Computed values

crystal; space group; method; net magnetic moment μ [Bohr magnetons per atom]
F₆LuY; P6̄; HSE06; 0.00
Bi₂Cs₂NaY; P4̄m2; r2SCAN+rVV10; 0.00
FeHO₄V; Cc; r2SCAN+U; 0.00
BiCu3I6; P-31m; r2SCAN+rVV10; 0.00